Calculated properties

Task: estimate the sX-LDA result for C1 Fe1 Se2 Ta1 (No. 156).
Answer: calculated bandgap 0.00 eV